According to a calculation of effective masses (r2SCAN on HSE06's structure, without spin-orbit coupling), chalcopyrite CdSiAs2 (space group I-42d) has a distance from the holes' edge to the other spin's of 0.00 eV and a mean mass of the heavier carrier in r2SCAN of 0.30 mₑ.

At the a calculation of effective masses (r2SCAN on HSE06's structure, without spin-orbit coupling) level, LiZnBO$_3$ (space group #15) shows a distance from the holes' edge to the other spin's of 0.00 eV.

According to a calculation of effective masses (r2SCAN on HSE06's structure, without spin-orbit coupling), Li$_5$Al$_3$Si$_2$P$_2$ (space group #115) has a distance from the holes' edge to the other spin's of 0.00 eV and a mean mass of the heavier carrier in r2SCAN of 0.39 mₑ.

According to a calculation of effective masses (r2SCAN on HSE06's structure, without spin-orbit coupling), CuScS2 (space group P3m1) has a distance from the holes' edge to the other spin's of 0.00 eV and a mean mass of the heavier carrier in r2SCAN of 1.02 mₑ.

According to a calculation of effective masses (r2SCAN on HSE06's structure, without spin-orbit coupling), La$_2$ThO$_4$Te (space group #123) has a distance from the holes' edge to the other spin's of 0.00 eV.

At the a calculation of effective masses (r2SCAN on HSE06+D3's structure, without spin-orbit coupling) level, LaCdI5 (space group C2/m) shows a distance from the holes' edge to the other spin's of 0.00 eV.

According to a calculation of effective masses (r2SCAN on HSE06+D3's structure, without spin-orbit coupling), the gallium aluminum selenide GaAlSe$_3$ (space group #36) has a distance from the holes' edge to the other spin's of 0.00 eV.

According to a calculation of effective masses (r2SCAN on HSE06's structure, without spin-orbit coupling), Cu$_3$NbSe$_2$S$_2$ (space group #35) has a distance from the holes' edge to the other spin's of 0.00 eV and a mean mass of the heavier carrier in r2SCAN of 1.20 mₑ.